According to r2SCAN+rVV10, R-3m HgIn(01-12) on P41212 TeO2(100) (remark: this method failed a lab check: work of separation) has an ideal work of separation (W_sep) of 0.716 J/m².